Simulation summary

Na2CaGe6O14 (space group C2, #5) by r2SCAN => electron effective mass at 6° from the normal to the bc plane 0.41 m₀, effective mass of electrons in the plane perpendicular to that direction 0.39 m₀
strontium lead chloride (Sr2PbCl6) (space group P42/mnm, #136) by r2SCAN+rVV10 => electron mass m* in the basal (ab) plane 4.0 m₀, c-axis electron effective mass 17 m₀
SrYAgSeS2 (space group Cmcm, #63) by r2SCAN => electron effective mass along a 0.45 m₀, c-axis electron effective mass 1.3 m₀, m_e*[010] 1.7 m₀
C10H10O3 (space group P-1, #2) by r2SCAN+rVV10 => electron effective mass at 33° from the normal to the bc plane 1.9 m₀, m_e* (26° from [1−1−1]) 5.8 m₀, effective electron mass at 18° to the c direction 15 m₀
RbTl2Ga3F12 (space group R-3m) by r2SCAN => electron mass m* in the basal (ab) plane 0.96 m₀, c-axis electron effective mass 0.50 m₀
LiPb2YTe4 (space group P2/m) by r2SCAN+rVV10 => m_e*[010] 0.24 m₀, m_e* along [101] 1.1 m₀, m_e* along [10−1] 14 m₀
rubidium magnesium neptunium telluride (RbMgNpTe3) (space group Cmcm, #63) by r2SCAN+rVV10 => c-axis electron effective mass 2.5 m₀, electron effective mass along a 2.5 m₀, m_e*[010] 22 m₀
C12H16Cl2N2Si (space group P-1, #2) by r2SCAN+rVV10 => m_e* (10° from [10−1]) 4.2 m₀, electron effective mass at 10° from the normal to the ac plane 22 m₀, m_e* at 21° from a 39 m₀
Rb2Tl2Se2S (space group C2/m, #12) by r2SCAN+rVV10 => electron effective mass at 7° from the normal to the bc plane 0.17 m₀, m_e*[010] 0.27 m₀, effective electron mass at 7° to the c direction 1.8 m₀
C10H12CdN4O4 (space group P-1, #2) by r2SCAN+rVV10 => electron effective mass at 14° from the normal to the ac plane 2.7 m₀, m_e* at 6° from a 3.5 m₀, electron effective mass m_e* at 3° from the (001) normal 20 m₀
zinc fluoride (ZnF2) (space group P42/nmc, #137) by r2SCAN => electron mass m* in the basal (ab) plane 0.44 m₀, c-axis electron effective mass 0.46 m₀
strontium protactinium sulfide (Sr2PaS4) (space group Pbam, #55) by r2SCAN+rVV10 => c-axis electron effective mass 3.3 m₀, electron effective mass along a 5.0 m₀, m_e*[010] 43 m₀
Cs2Ca3(SO4)4 (space group P21/c, #14) by r2SCAN => m_e* at 19° from a 0.52 m₀, m_e*[010] 0.56 m₀, electron effective mass m_e* at 19° from the (001) normal 0.57 m₀
SrCmIO6 (space group P-31c, #163) by r2SCAN => electron mass m* in the basal (ab) plane 0.62 m₀, c-axis electron effective mass 0.76 m₀
thallium cobalt bromide (Tl3CoBr5) (space group I4/mcm, #140) by r2SCAN+U+rVV10 => electron mass m* in the basal (ab) plane 5.9 m₀, c-axis electron effective mass 4.7 m₀
barium neodymium ruthenium oxide (Ba3NdRu2O9) (space group P63/m, #176) by r2SCAN => electron mass m* in the basal (ab) plane 2.2 m₀, c-axis electron effective mass 1.4 m₀